Within DFT-PBEsol, CdSeSnTe [Cm, No. 8] is found to have a ⟨d⟩ from the Cd site to its 6 NNs of 2.941 Å.
ordered CdS0.5Te0.5 [Cm, No. 8] was studied in DFT-PBEsol, where its ⟨d⟩ from the Cd site to its 6 NNs equals 2.908 Å.
CdMg6Se8Zn [C2/m, No. 12] was studied in DFT-PBE, where its ⟨d⟩ from the Cd site to its 6 NNs equals 2.820 Å.
Within DFT-PBE, Mn4CdO8 [C2/m] is found to have a ⟨d⟩ from the Cd site to its 6 NNs of 2.383 Å.
Within DFT-r2SCAN, CaCdO6Si2 [C2/c, No. 15] is found to have a ⟨d⟩ from the Cd site to its 6 NNs of 2.273 Å.
CdNSe3 [C2/m, No. 12] was studied in PBE+D3(BJ), where its ⟨d⟩ from the Cd site to its 6 NNs equals 2.816 Å.
thortveitite-type Cd2As2O7 [C2/m] was studied in DFT-PBEsol, where its ⟨d⟩ from the Cd site to its 6 NNs equals 2.286 Å.
Pb5CdS4Se2 [C2/m] was studied in DFT-PBE, where its ⟨d⟩ from the Cd site to its 6 NNs equals 2.881 Å.
Within DFT-PBEsol, Cd4SSe2Te [C2/m, No. 12] is found to have a ⟨d⟩ from the Cd site to its 6 NNs of 2.837 Å.
A nanosheet of Cd2FeO6 was studied in DFT-PBEsol (remark: doubtful), where its ⟨d⟩ from the Cd site to its 6 NNs equals 2.210 Å.